Simulation summary

Crystal  observed  Functional  Remark  Result
F-43m InSb(110)/Pm-3m KMnF3(110)  -  r2SCAN+rVV10  -  work of interfacial separation 0.50 J m-2; minimum atom–atom distance between film and substrate 2.18 Å; interface dipole 0.39 eV
Ca(111) on Sc-ended ScB2(11−21) (aluminium diboride structure)  -  r2SCAN+rVV10  -  work of separation (WoS) 1.48 J m-2; effective work of adhesion min(W_sep, 2γ_metal) 1.12 J m-2; wetting angle θ 0 degrees; separation between the metal and substrate slabs 2.10 Å
R-3m TlSbTe2(0001) on Pmn21 Ag3PS4(010)  -  r2SCAN+rVV10  -  work of interfacial separation 0.33 J m-2; minimum atom–atom distance between film and substrate 3.02 Å; interface dipole -0.68 eV
I4/mcm Mo5Si3(110)/I4/mcm Mo2B(211)  -  r2SCAN+rVV10  -  work of interfacial separation 4.78 J m-2; minimum atom–atom distance between film and substrate 2.16 Å; work function difference (Mo5Si3 minus Mo2B) -0.19 eV
P2/c InNbO4(110)/P-4m2 InGaAs2(100) [zincblende (110)]  -  r2SCAN+rVV10  -  work of interfacial separation 0.63 J m-2; minimum atom–atom distance between film and substrate 1.90 Å; interface dipole 0.16 eV
R-3 MgTiO3(10-14)/Pnma GdGaO3(100)  -  r2SCAN+rVV10  -  work of interfacial separation 2.17 J m-2; minimum atom–atom distance between film and substrate 1.97 Å; interface dipole 0.43 eV
rutile-structured SiO2(110)/Au(001) interface  Au on SiO2: work of adhesion = 0.227 J/m² (1353 K, liquid metal, in high vacuum, sessile drop)  r2SCAN+rVV10  this method failed a lab check: a work of adhesion's change between two substrates  work of separation (WoS) 0.70 J m-2; effective work of adhesion min(W_sep, 2γ_metal) 0.70 J m-2; wetting angle θ 120 degrees
I4/mcm Ta2Ni(110)/C2/m In2Ge2O7(010)  -  r2SCAN+rVV10  this method failed a lab check: work of separation  work of interfacial separation 3.62 J m-2